Calculated properties

- Rb2SrSnO4 (100) surface (space group I-4): RPBE (remark: relaxed again to a volume 9% larger than its try's) RPBE-calculated hydrogen adsorption energy ΔE_H* -0.25 eV
- ZrNbO4 (space group C2/m): r2SCAN volume 14.0 Å^3/atom
- In2Ge2O7 (space group Fd-3m): the study of doping limits (r2SCAN, against HSE06's band edges) E_pin(p-type) − E_VBM 1.53 eV, n-type doping limit (E_CBM − EF) -0.88 eV
- Na2HfTeO6 (001) surface (space group P2_1/c): r2SCAN surface energy σ 1.36 J/m^2
- KSc4Zr4Nb2C9F2 (space group R3m): r2SCAN+rVV10 crystal density 5.37 g/cm^3, E_hull (compound itself excluded from the hull) 35 meV/atom, energy of cohesion 7.00 eV per atom, D(EF) 0.13 per eV per atom
- V9Hg2B16 (space group R-3m): r2SCAN total magnetic moment per atom 0.00 μ_B/atom
- ZnSn3O7 (space group P-1): r2SCAN total magnetic moment per atom 0.00 μ_B/atom
- HfTaMoO6 (space group P42nm): r2SCAN+U+rVV10 crystal density 8.40 g/cm^3, E_hull (compound itself excluded from the hull) 21 meV/atom
- HfOS (space group P4/nmm): r2SCAN+rVV10 crystal density 9.37 g/cm^3, E_hull (compound itself excluded from the hull) 33 meV/atom, energy of cohesion 7.03 eV per atom
- NdAlF6 (space group R-3): r2SCAN volume 10.9 Å^3/atom
- ordered Ga1.5Al0.5O3 (space group R-3): r2SCAN incompressibility 240 GPa
- Ba2Ac2GeSe2S (100) surface (space group Pmma): r2SCAN electron work function 2.72 eV
- pyrite-type PbO2 (space group Pa-3): r2SCAN incompressibility 161 GPa [experiment: PbO2 (P42/mnm): bulk modulus 170 GPa]
- Ti8Mo3N12 (space group C2/m): r2SCAN volume 9.8 Å^3/atom
- W2TeSe3 (space group Cmce): G0W0 with spin-orbit coupling calculated energy gap 1.27 eV
- KYZn4P4 (space group P-3m1): r2SCAN+rVV10 incompressibility 65 GPa